Computed values

1. hydroxylated wurtzite ZnO(0001), with 5.6 bridging OH per nm², surface Zn atom (bonded to 3 O, and to O of the adsorbate; 1.2 Å below the adsorbate-free surface's top heavy atom) beside reacted H2O2 (split into HO2 (on Zn) and H (on O)), coverage 0.92 per nm²: r2SCAN on r2SCAN+rVV10 geometries (remark: the slab has an unscreened polarization field; other products may be lower) Bader charge of Zn (ground state) 1.28 e, Bader charge of Zn (with the core hole, counting its charge) 1.86 e